compound & symmetry & system & theory & ΔE_f [eV] \\
\hline
wurtzite beryllia & P63mc & neutral Be vacancy, +2.4% biaxial (0001) strain, 36-atom supercell, Be-rich conditions & MACE-MPA-0 (machine-learned potential) & 7.9 \\
In6Se5S & P1 & neutral Li at an interstitial site, vs. pure elements, 36 atoms/cell & SevenNet-l3i5+D3(BJ) (machine-learned potential) & -1.6 \\